Simulation summary

Task: estimate the LAK + Boltzmann transport with a constant mean free path result for MoPt2 (space group Immm) (r2SCAN structure, axes a < b < c) (remark: not checked against measurements; the lattice has imaginary phonons at 295 K in one or more functionals).
Answer: transverse orbital magnetoresistance Δρ/ρ (averaged over three axes, with field times mean free path at 100 T nm) 0.76 %, transverse orbital magnetoresistance Δρ/ρ (averaged over three axes, with field times mean free path at 1000 T nm) 25 %, longitudinal orbital magnetoresistance Δρ/ρ (averaged over three axes, with field times mean free path at 100 T nm) 0.36 % and longitudinal orbital magnetoresistance Δρ/ρ (averaged over three axes, with field times mean free path at 1000 T nm) 13 %

Task: estimate the RPBE on rescaled PBEsol geometries result for an Al3Sc(112) slab (L12 structure, unreconstructed, vicinal to (111), second lowest-energy edge termination in PBEsol at midway chemical potentials, whose least coordinated atom is Al with 7 neighbours, with 0.33 fewer Sc atoms per period than the crystal and its terraces would have) (remark: not checked against measurements).
Answer: surface energy (chemical potentials midway between the pure elements' limits) 1.38 J/m2

Q: What does HSE06 on r²SCAN+rVV10 geometries give for Hf0.5Zr0.5O2 in the tetragonal P42/nmc structure with Y replacing 12.5% of the cations, charge-balanced by vacancies on 3.12% of the O sites (stress-free, one quasi-random Hf14Zr14Y4O62 cell) (remark: not checked against measurements)?
A: The highest filled level relative to the polar Pca21 phase's (aligned at the anions) is -0.08 eV and the lowest empty level relative to the polar Pca21 phase's (aligned at the anions) is 0.27 eV.

Task: estimate the ωB97M-V//ωB97X-D3(BJ) result for the gas-phase ion-pair formation e⁻ + AlHEt2 → AlEt2⁺ + H⁻ + e⁻ (remark: not checked against measurements).
Answer: thermochemical threshold energy at 0 K 8.81 eV

Task: estimate the ωB97M-V//ωB97X-D3(BJ) result for the gas-phase dissociative electron attachment e⁻ + Ta(NtBu)(NEt2)2 → Ta(NtBu)(NEt2)⁻ + NEt2 (remark: not checked against measurements).
Answer: thermochemical threshold energy at 0 K 3.27 eV

Q: What does GGA-PBEsol give for O at the coincidence interface of Ru(0001) with O-terminated α-quartz SiO2(0001) (one solute atom per 0.82 nm², matched at 13:4 surface cells, rotated by 13.9°, SiO2 strained by -0.9% and -0.9%) (remark: the same calculation in r2SCAN missed its lab check; an idealized interface, with no sites tried inside the SiO2; the fracture surfaces are metastable; the bare oxygen-rich face may have a lower form)?
A: The Rice-Wang change in the work of separation per solute atom (negative if embrittling) (solute on the Ru fracture surface) is -0.85 eV.

Task: estimate the ωB97M-V//ωB97X-D3(BJ) result for gaseous RuCl2(CO) (name: carbonyldichlororuthenium) (remark: the singlet is spin-contaminated, so the true gap may differ much).
Answer: electronic energy of the singlet relative to the triplet 0.25 eV

Q: What does PBE0-D3(BJ) give for the gas-phase reaction WO2I2 → WOI2 + O?
A: The W-O distance to the leaving ligand in the reactant is 1.687 Å, the total Wiberg-Mayer bond order to the leaving ligand is 1.85, the relaxed force constant of the bond that breaks is 925 N/m, the Bader charge on the leaving ligand in the reactant is -0.84 e and the electronic dissociation energy to unrelaxed fragments is 704 kJ/mol.

Task: estimate the G0W0 from r²SCAN + r²SCAN relaxation energies result for As on Te's site in alpha-TeO2 (space group P41212) (remark: the host's gap may be too narrow; not converged with the cell's size; not checked against measurements).
Answer: transition level above valence band (+1/-1) 1.47 eV

Q: What does r²SCAN with semicore states give for a Zn atom (bonded to 4 O at 1.93 to 2.00 Å) in amorphous In-Ga-Zn oxide (In:Ga:Zn = 5:1:3) (defect-free, quenched sample 1) (remark: such values missed their lab check; a learned potential made the glass)?
A: The quadrupole coupling C_Q of ⁶⁷Zn is -16.3 MHz.

Q: What does r²SCAN ΔSCF on r²SCAN+rVV10 geometries give for a surface Zr atom (bonded to 6 O, and to N of the adsorbate; 1.5 Å below the adsorbate-free surface's top heavy atom; one of 2 alike) beside the adsorbed product of the step O-Zr(C5H5)(NMe2)2* + O3 → O-Zr(NMe2)2(C5H5O3)* (earlier: ZrCp(NMe2)3 binds at O-H and loses NMe2 as HNMe2) on surface-hydroxylated m-ZrO2(-111) (4.5 OH_br/nm²) (coverage 0.75 per nm²) (remark: its lab check passed, but had no case like this; the product may have lower forms; less sure for a transition metal in a compound)?
A: The core-level Zr 3d5/2 binding-energy shift (relative to the substrate's own line) is -0.10 eV, the initial-state part of the Zr 3d5/2 shift (relative to the substrate's own line) is -0.08 eV and the final-state (screening) part of the Zr 3d5/2 shift (relative to the substrate's own line) is -0.02 eV.

Task: estimate the PBE0-D3(BJ)//ωB97X-D3(BJ) result for the gas-phase dissociative ionization e⁻ + HfF(NMe2)3 → HfF(NMe2)2 + NMe2⁺ + 2 e⁻ (remark: not checked against measurements; a ground state's spin is unsure; the ion is taken intact, though it has a lower isomer).
Answer: thermochemical threshold energy at 0 K 12.60 eV

Task: estimate the ωB97X-D3(BJ) result for the transition state of the gas-phase protolysis MoOF4 + HN(CH3)2 → MoO(N(CH3)2)F3 + HF (singlet path).
Answer: magnitude of the imaginary frequency 194 cm-1 and total Hirshfeld charge on the first reactant's atoms -0.09 e

Task: estimate the HSE result for a single O vacancy near where Al2O3 meets the As-terminated (001) face of In0.5Ga0.5As (5.2 Å into the amorphous Al2O3 from interface 1, the upper As-terminated (001) face of In0.5Ga0.5As against Al2O3, at a site bonded to 3 Al) (remark: one site in one model; shallow levels aren't counted).
Answer: stable charge with the Fermi level at the VBM of In0.5Ga0.5As 1 e and stable charge with the Fermi level at the CBM of In0.5Ga0.5As 0.00 e

Q: What does rev-vdW-DF2//r²SCAN+rVV10 give for (benzene)(1,3-cyclohexadiene)ruthenium adsorbed on a full inhibitor layer of aniline (bound by aniline → C6H6N* + ½ H2; 4.5 per nm²), less one molecule per cell, on clean (100) surface of TiN (1.78 nm² cell) (remark: not checked against measurements; its electronic state is in doubt)?
A: The molecular adsorption energy (negative if bound) is -0.60 eV.

Q: What does HSE06-D3(BJ)//r²SCAN+rVV10 give for the ligand transfer F* + SiCl4 → Cl* + SiFCl3, which hands Cl to a top Ga atom (originally bonded to 3 F and 2 O; already with 2 Cl in place of as many F) on fluorinated β-Ga2O3(010), with 11.6 F per nm² (1.37 nm² cell) (remark: r2SCAN+rVV10 missed its lab check on barriers; other bonds change too; the surface is metastable, as it has a lower form)?
A: The reverse barrier (from the adsorbed products) is 2.43 eV.

Task: estimate the harmonic transition-state theory on RPBE//rev-vdW-DF2 result for the reaction HI* → H* + I* on Mo/N-terminated β-Mo2N(001).
Answer: log10 of the forward rate constant in s⁻¹ (200 °C) 10.8, log10 of the forward rate constant in s⁻¹ (300 °C) 11.1, log10 of the forward rate constant in s⁻¹ (400 °C) 11.4, log10 of the backward rate constant in s⁻¹ (300 °C, per site at unit coverages) -7.5 and log10 of the reaction probability per collision from the gas (300 °C) -2.5

Task: estimate the HISS result for complex of one oxygen vacancy and 2 hydrogen atoms near the a-Al2O3/a-InGaZn4O7 interface (6.4 Å into the amorphous InGaZn4O7 from interface 1) (remark: one site in one model; a lower structure may be missing; the passivant doesn't stay bonded at the defect; includes a wider rearrangement of the stack; not checked against measurements).
Answer: passivation reaction energy (negative if exothermic) exchanging atoms with H2 molecules (Fermi level at mid-gap of amorphous InGaZn4O7) -3.46 eV

Task: estimate the harmonic transition-state theory on optB88-vdW//rev-vdW-DF2 result for I abstraction from adsorbed SiIOC(CH3)(CHC(CH3)(O)), giving SiOC(CH3)(CHC(CH3)(O))* + I*, on Ni/Si-terminated NiSi(111) (remark: the same calculation in rev-vdW-DF2 missed its lab check on barriers; the surface itself rearranges).
Answer: log10 of the backward rate constant in s⁻¹ (300 °C, per site at unit coverages) 3.7

Task: estimate the DD-r²SCAN result for the vacancy–Si complex (V_N–Si_Ga) in GaN (net spin 1 μB at charge +3 and 0 μB at charge +2, in a metastable form at charge +2) (remark: one charge is never the lowest (negative U); the pair isn't bound at some charges; such values missed their lab check).
Answer: vertical emission energy if radiative (electron capture at charge +3) 1.97 eV and vertical photoionization energy (hole release from charge +3) 1.72 eV

Q: What does r²SCAN give for an O atom (bonded to 1 In and 2 Ga at 1.82 to 2.29 Å) in low-density non-crystalline InGaZnO4 (mass density 5.24 g/cm³) (defect-free, quenched sample 3) (remark: such values missed their lab check; a learned potential made the glass)?
A: The quadrupole coupling C_Q of ¹⁷O is 4.69 MHz and the field-gradient asymmetry η is 0.28.

Q: What does PBE0-D3(BJ)//ωB97X-D3(BJ) give for the gas-phase ion-pair formation e⁻ + Si(nPr)Cl → Si(nPr)⁺ + Cl⁻ + e⁻ (remark: not checked against measurements)?
A: The thermochemical threshold energy at 0 K is 7.61 eV.

Task: estimate the r²SCAN-D4//PBE0-D3(BJ) result for the gas-phase reaction Sc(iPr)Cl2 → ScCl2 + iPr (remark: not checked against measurements).
Answer: bond dissociation enthalpy at 298 K 245.7 kJ/mol

Q: What does rev-vdW-DF2 give for the band of the Si-O stretch of OH bonded to Si (mixed with the bend of OH bonded to Si; motion of the slab's own bonds; 5 modes per cell) at the reacting site before the step O-H* + HfCl4 → O-HfCl3* + HCl on (101)-oriented alpha-cristobalite SiO2 with 4.9 Q3 Si-OH surface sites per nm² (1.6 nm² cell)?
A: The mean length of the stretching bonds is 1.645 Å.

Task: estimate the r²SCAN result for Al migration by the interstitial mechanism in Ta5N6 (space group P63/mcm).
Answer: Bader charge of Al (at the transition state) 2.53 e, magnetic moment of Al (at the transition state) 0.0 μB, relaxation volume (at the transition state) 7.1 Å³ and shortest Al-N distance (at the transition state) 1.97 Å

Task: estimate the optB88-vdW//rev-vdW-DF2 result for the reaction of adsorbed SiCl with adsorbed H to form adsorbed HCl and adsorbed Si on molybdenum (321) (remark: not checked against measurements).
Answer: reaction energy (each species adsorbed separately) 1.42 eV

Q: What does ωB97M-V//PBE0-D3(BJ) give for the gas-phase reaction [AlH2(SH)]2 → 2 AlH2(SH) (remark: not checked against measurements)?
A: The dissociation enthalpy at 298 K is 154.6 kJ/mol, the Gibbs energy of reaction at 298 K and 1 bar is 100 kJ/mol, the Gibbs energy of reaction at 500 K and 1 bar is 63 kJ/mol and the Gibbs energy of reaction at 700 K and 1 bar is 27 kJ/mol.

Task: estimate the r²SCAN on HSE06 geometries result for the S–B complex (S_Si–B_Si) in Si (charge 0, spin 1/2, about C3v symmetry, nucleus: Si with 4 Si at 2.36 Å, 9.33 Å from the atom with the most spin, mean of 3 alike) (remark: probably depends on the cell's size).
Answer: net spin on the atom (in its Voronoi cell) 0.004 electrons

Task: estimate the ωB97M-V without VV10//ωB97X-D3(BJ) result for gaseous Y(SiH3)3 (name: tris(silyl)yttrium) (remark: not checked against measurements).
Answer: mean static electronic polarizability 23.1 Å³

Q: What does r²SCAN give for Ca-doped InGaZnO4 (R3m, 6.25% of Zn sites, 7.7×10²⁰ cm⁻³) (crystal with Ga and Zn in separate layers, periodic array of neutral dopants, at the undoped r2SCAN lattice, no spin-orbit coupling) (remark: not checked against measurements)?
A: The calculated band gap of the undoped host is 1.746 eV and the calculated gap between the doped cell's filled and empty bands (at the sampled k-points) is 1.831 eV.

Task: estimate the ωB97M-V//ωB97X-D3(BJ) result for the gas-phase conversion of MoCl4 to MoCl3I via protonolysis by HI with release of HCl (remark: this method missed its lab check on transition metals' reaction enthalpies).
Answer: reaction enthalpy at 298 K -4.1 kJ/mol, Gibbs energy of reaction at 100 °C and 1 bar -6.3 kJ/mol, Gibbs energy of reaction at 200 °C and 1 bar -6.7 kJ/mol, Gibbs energy of reaction at 300 °C and 1 bar -7.1 kJ/mol and Gibbs energy of reaction at 400 °C and 1 bar -7.4 kJ/mol

Task: estimate the rev-vdW-DF2//r²SCAN+rVV10 result for HfCp(NMe2)3 adsorbed on hydroxylated wurtzite ZnO(10-10), with 3.0 terminal OH, 3.0 bridging OH and 3.0 H2O per nm² (coverage 0.75 per nm², reacted: HfC11H24N3 (with H from the surface, on O)) (remark: not checked against measurements; other products may be lower).
Answer: reactive adsorption energy from the gas (negative if exothermic) -1.13 eV